Calculated properties

Calculations on the reaction MoCl5 → MoCl4* + Cl* at a full inhibitor layer of benzenethiol (bound by PhSH + OH* → C6H5S* + H2O; 2.7 per nm²), less one molecule per cell, on amorphous Al₂O₃ surface bearing 7.2 OH groups per nm² (1.11 nm² surface unit cell, gas-phase pressure of 10 Pa) with transition-state theory on rev-vdW-DF2//r2SCAN+rVV10 (remark: not checked against measurements; one patch of a glass that a learned potential made; the product can fall back, so it assumes a further step that takes 1 s; the slab has a lower form; with estimated vibrations) yield a lg(r_net / s⁻¹) per site, competing pathways excluded, T = 250 °C of -5.8, a lg(r_net / s⁻¹) per site, competing pathways excluded, T = 400 °C of -7.6 and a lg(r_net / s⁻¹) per site, competing pathways excluded, T = 550 °C of -8.7.